DFT-r2SCAN predicts that orthorhombic Ba₃Ge₂Si₂ (space group Immm, No. 71) has a magnetic moment per atom of 0.00 μB per atom.